formula  space group  system  functional  remark  result
B<sub>6</sub>P<sub>5</sub>As  Cm  V<sub>P</sub><sup>0</sup> (site 1 of 5), 24-atom host supercell  DFT (r2SCAN)  -  total spin moment per cell 0.999 μ_B
LiZrMn<sub>2</sub>Se<sub>6</sub>  P-3m1  V<sub>Se</sub><sup>0</sup> (next to 3 Zr), 30-atom host supercell  rVV10  doubtful  total spin moment per cell 21.34 μ_B
ordered In<sub>0.875</sub>Ga<sub>0.125</sub>Se  P3m1  In<sub>Se</sub><sup>0</sup> (site 7 of 8), 48-atom host supercell  rVV10  doubtful  total spin moment per cell 0.327 μ_B; largest atomic spin magnetic moment 0.038 μ_B
Tl<sub>2</sub>MnSnCl<sub>6</sub>  R-3  Cr<sub>Mn</sub>, 1 out of 4  hybrid DFT (HSE06)  not the ground state  total spin moment per cell 19 μ_B; largest atomic spin magnetic moment 4.549 μ_B
CuBS<sub>2</sub>  I-42d  Ni<sub>B</sub>, 1 out of 10  DFT (PBEsol)  doubtful: the moment doesn't fit the electron count, so bands are partly filled on this k-mesh  total spin moment per cell 2.554 μ_B; largest atomic spin magnetic moment 0.981 μ_B
Na<sub>2</sub>SrPbCl<sub>6</sub>  R3  Na<sub>Sr</sub><sup>0</sup>, 40-atom host supercell  r²SCAN+rVV10  -  total spin moment per cell 1 μ_B; largest atomic spin magnetic moment 0.078 μ_B
Ba2In2O5  P4/mmm  Ge substituting for In, 25% Ge  DFT (PBEsol)  doubtful  total spin moment per cell 0.125 μ_B; largest atomic spin magnetic moment 0.010 μ_B
wolframite-type MgMoO<sub>4</sub>  P2/c  Si<sub>Mg</sub>, 25% Si doping  r²SCAN+D3(BJ)-ATM  -  total spin moment per cell 2 μ_B; largest atomic spin magnetic moment 0.502 μ_B
YGaF6  Fm-3m  neutral F vacancy, 32-atom cell  DFT (PBEsol)  -  total spin moment per cell 1 μ_B; largest atomic spin magnetic moment 0.166 μ_B
CsRbAg<sub>2</sub>ZrTe<sub>4</sub>  P2  P<sub>Te</sub> (site 1 of 2), 1 out of 16  DFT (PBEsol)  doubtful: the moment doesn't fit the electron count, so bands are partly filled on this k-mesh  total spin moment per cell 0.725 μ_B; largest atomic spin magnetic moment 0.177 μ_B
HfS<sub>3</sub>  P2<sub>1</sub>/m  Al<sub>Hf</sub>, 1 out of 8  r²SCAN+D3(BJ)  -  total spin moment per cell 1 μ_B; largest atomic spin magnetic moment 0.145 μ_B
NbCl<sub>2</sub>BrI  Immm  V<sub>Br</sub><sup>0</sup>, 30-atom host supercell  vdW-DF-cx  doubtful: the moment doesn't fit the electron count, so bands are partly filled on this k-mesh  total spin moment per cell 1.983 μ_B; largest atomic spin magnetic moment 0.886 μ_B
NaGaBr<sub>4</sub>  Pnma  Te<sub>Br</sub> (site 1 of 3), 1 out of 16  PBEsol+D3  -  total spin moment per cell 1 μ_B; largest atomic spin magnetic moment 0.390 μ_B
In<sub>5</sub>GaN<sub>6</sub>  Cm  V<sub>In</sub><sup>0</sup> (site 3 of 5), 36-atom host supercell  r²SCAN+rVV10  -  total spin moment per cell 3 μ_B; largest atomic spin magnetic moment 0.701 μ_B
n = 2 Ruddlesden–Popper Sr<sub>3</sub>Ti<sub>2</sub>O<sub>7</sub>  -  H<sub>O</sub> (site 2 of 3), 1 out of 14  DFT (PBEsol)  doubtful: the cell isn't fully relaxed  total spin moment per cell 0.405 μ_B; largest atomic spin magnetic moment 0.137 μ_B
cubic In<sub>2</sub>O<sub>3</sub>  -  Re<sub>In</sub> (site 1 of 2), 1 out of 16  BEEF-vdW  doubtful: the moment doesn't fit the electron count, so bands are partly filled on this k-mesh  total spin moment per cell 2.963 μ_B; largest atomic spin magnetic moment 2.326 μ_B